| Compound | Symmetry | Theory | Result |
|---|---|---|---|
| Be2Li3I7 | C2 | HSE06 hybrid DFT | calculated lowest direct bandgap 4.76 eV; calculated electronic band gap Eg with SOC included 4.41 eV |
| Ag2BaGeS4 | I-42m | HSE06 hybrid DFT | calculated lowest direct bandgap 2.09 eV |